Calculated properties

Crystal, Case, Theory, Remark, "Ti 2p3/2 binding energy (referenced to the Fermi level, calibrated to one measured line) [eV]"
bare TiN(100) surface, "surface Ti atom (bonded to 5 N, and to Cl of the adsorbate; level with the adsorbate-free surface's top heavy atom; one of 2 alike) beside the adsorbed product of the step MoO2Cl2 → MoO2Cl* + Cl*, adsorbate coverage of 0.86 per nm²", RPBE ΔSCF on r2SCAN+rVV10 geometries, "its lab check passed, but had no case like this; its calibration, in a metal, may not carry over; the product may have lower forms", 455.00
pristine (001) facet of C54-type TiSi₂, "surface Ti atom (bonded to H and 8 Si; 0.1 Å above the adsorbate-free surface's top heavy atom) beside intact adsorbed SiH4, adsorbate coverage of 0.64 per nm²", r2SCAN ΔSCF on r2SCAN+rVV10 geometries, "its lab check passed, but had no case like this; the thin slab distorts; the surface is metastable, as it has a lower form; its calibration, in a metal, may not carry over", 453.95